- amorphous InGaZnO4 of low density (4.75 g/cm³), O atom (neighbours Ga at 1.92 Å (which has 4 O), Ga at 1.94 Å (5 O), Ga at 1.97 Å (4 O), In at 2.51 Å (5 O)), defect-free, quenched sample 1, 1 eV broadening, energy scale calibrated to ZnO's measured peak: r2SCAN with a full core hole (remark: such values missed their lab check; a learned potential made the glass) leading-edge position of the O K-edge XAS at σ_abs = 0.25 Mb 532.83 eV, spectral centroid Ec of the oxygen K-edge absorption in the range 528 to 548 eV 538.59 eV, O K-edge NEXAFS peak energy (sole peak) 535.2 eV